Simulation summary

The (10-3) surface of Zn2Be8Se7S3 [P1] was studied in r2SCAN+rVV10, where its γ_surf equals 0.65 J m⁻². a (20-1)-oriented WCsS3 surface [C2/m] was studied in r2SCAN+rVV10, where its γ_surf equals 0.17 J m⁻². Within r2SCAN, a (11-2)-oriented WCa3O6 surface [P2_1/c] is found to have a γ_surf of 1.20 J m⁻². a (102)-oriented SnFe4Ti2Si surface [P4/mmm] was studied in r2SCAN (remark: may be polar), where its γ_surf equals 2.25 J m⁻². Within r2SCAN, a (11-20)-oriented MgCa2SeS2 surface [P3m1] is found to have a γ_surf of 0.90 J m⁻². Within r2SCAN, a (20-21)-oriented Ti3ScN2 surface [P6_3/mmc] is found to have a γ_surf of 1.97 J m⁻². a (310)-oriented SnHfO4 surface [Pmmm] was studied in r2SCAN, where its γ_surf equals 1.48 J m⁻². a (100)-oriented NbTe4 surface [P4/mcc] was studied in r2SCAN+rVV10, where its γ_surf equals 0.27 J m⁻². Within r2SCAN, a (100)-oriented ScP2O2N3 surface [P2_1/c] is found to have a γ_surf of 1.20 J m⁻². Within r2SCAN, a (210)-oriented Pt15Mo4Ti13N6 surface [Pm-3m] is found to have a γ_surf of 2.54 J m⁻². a (100)-oriented Sn2SrBaSe4 surface [P2] was studied in r2SCAN+rVV10, where its γ_surf equals 0.29 J m⁻². a (310)-oriented InOs3Sc4 surface [P4/mmm] was studied in r2SCAN, where its γ_surf equals 1.88 J m⁻². a (001)-oriented Ta2Hf4K3N9 surface [C2/m] was studied in r2SCAN, where its γ_surf equals 0.37 J m⁻². a (001)-oriented HfBa3O5 surface [Amm2] was studied in r2SCAN, where its γ_surf equals 0.85 J m⁻². a (0001)-oriented InTlSe2 surface [P6_3/mmc] was studied in r2SCAN+rVV10, where its γ_surf equals 0.34 J m⁻². Within r2SCAN, a (0001)-oriented Fe2Mn3Ge3 surface [P6_3/mcm] is found to have a γ_surf of 1.24 J m⁻². a (001)-oriented Cu2Pd2Y5 surface [I4/mmm] was studied in r2SCAN, where its γ_surf equals 0.83 J m⁻². a (110)-oriented Ru2BaSi2 surface [Fddd] was studied in r2SCAN, where its γ_surf equals 1.37 J m⁻². The (11-1) surface of Zn4GeS6 [Cc] was studied in r2SCAN, where its γ_surf equals 0.38 J m⁻². Within r2SCAN, a (111)-oriented Ir7Ta surface [Fm-3m] is found to have a γ_surf of 2.56 J m⁻². Within PBEsol, a (10-10)-oriented La2KTe3 surface [P6_3/mmc] is found to have a γ_surf of 0.48 J m⁻². a (120)-oriented enargite Cu3AsS4 surface was studied in r2SCAN, where its γ_surf equals 0.28 J m⁻². Within r2SCAN, a (001)-oriented Ti6ZnN4 surface [Cmcm] is found to have a γ_surf of 2.18 J m⁻². Within r2SCAN+rVV10, a (310)-oriented Sc2CdTe4 surface [Fd-3m] is found to have a γ_surf of 0.64 J m⁻².